Calculated properties

PBEsol + dilute-defect thermodynamics predicts that v_Si in RuSi (space group No. 221) (remark: not checked against measurements; may not be converged with the cell's size) has an effective energy of formation of the defect at low temperature, stoichiometric crystal of 0.78 eV.